DFT results

| crystal | symmetry | method | V/N [Å3/atom] |
|---|---|---|---|
| Lu$_2$MoO$_6$ | C2/c, no. 15 | r2SCANh | 12.1 |
| CoSb$_2$O$_4$ | P4$_2$/mbc, no. 135 | r²SCAN | 15.4 |